Computed values

| Formula | Symmetry | System | Method | Remark | Result |
|---|---|---|---|---|---|
| dissociation of adsorbed SiHF2 into adsorbed SiF2 and H on Rh(111) | - | - | RPBE//rev-vdW-DF2 | not checked against measurements | reaction energy at infinite separation of the adsorbed species -0.93 eV |
| gaseous PCl2Br | - | name: bromodichlorophosphine | B2GP-PLYP-D3(BJ)//ωB97X-D3(BJ) | - | vertical ionisation energy (VIE) 10.13 eV |
| SiHBr3 on Si-terminated TaSi2(10-12) | - | - | rev-vdW-DF2 | - | d_max(Br-Si) within the adsorbate 2.22 Å; Si–H bond distance in the adsorbate 1.48 Å |
| a single Co adatom on bare NiSi(010), in the setting Pnma, whose b is the shortest axis | - | - | transition-state theory on RPBE with r2SCAN+rVV10's prefactor | the same calculation in r2SCAN+rVV10 missed its lab check on barriers; functionals disagree on its spin; the thin slab distorts; the surface is metastable, as it has a lower form; the prefactor is assumed, and may be tenfold off | rate constant k_hop(25 °C) per path, second easiest direction 1.5e-24 s⁻¹; rate constant k_hop(100 °C) per path, second easiest direction 3.7e-17 s⁻¹; rate constant k_hop(250 °C) per path, second easiest direction 9.6e-09 s⁻¹; rate constant k_hop(400 °C) per path, second easiest direction 0.00045 s⁻¹ |
| Hf in place of one Mo atom 0.7 Å below the stepped Mo(321) surface | - | - | BEEF-vdW on rescaled rev-vdW-DF2 geometries | the same calculation in rev-vdW-DF2 missed its lab check on pure metals | substitutional energy of Hf at the Mo site (μ_Hf and μ_Mo from the pure solids) -0.92 eV; segregation energy ΔE_seg referenced to a like site 4.0 Å beneath the surface (negative values favour this site) -0.50 eV |
| (22-45)[1-100] symmetric tilt GB in hcp Hf | - | - | PBEsol + Landauer transport | the same calculation in r2SCAN missed its lab check; may depend on the cell's size | RA product 2.99 fΩ m²; R̄ 62.2 %; area-normalised Landauer conductance, G/A 0.2079 ×10¹⁵ S/m² |
| amorphous Ga-Zn oxide (Ga:Zn = 1:2) | - | Ga atom (neighbours O at 1.81, 1.85, 1.86 and 1.87 Å; nearest metal Zn at 2.75 Å; 4.11 Å from the defect) at an O vacancy (charge +1; the missing O was bonded to 1 Ga and 3 Zn; nearest metals Ga at 1.6 Å, Zn at 2.0 Å, Zn at 2.2 Å, Zn at 2.3 Å and Zn at 3.2 Å) | DFT-r2SCAN | not checked against measurements; a learned potential made the glass; this method's Ga and In couplings were 30 to 70% too small in two measured radicals; the isotropic part lacks core polarization; this form is never the stable one in HSE06 | isotropic average Tr(A)/3 of the ⁶⁹Ga hyperfine tensor 48.1 MHz; smallest-magnitude principal value of the ⁶⁹Ga hyperfine tensor 45.9 MHz; intermediate-magnitude ⁶⁹Ga A-tensor principal component 46.1 MHz; principal ⁶⁹Ga hyperfine coupling constant of largest magnitude 52.2 MHz |
| InGaZnO4 | P2/m | Al on Ga's site next to interstitial O, Ga and Zn ordered in rows, charge +2, C1 symmetry, local vibrational mode: the 3rd highest of 5, an asymmetric O-O-O stretch | HSE06 at r2SCAN's lattice | its lab check passed, but had no case like this | harmonic vibrational wavenumber 921 cm-1 |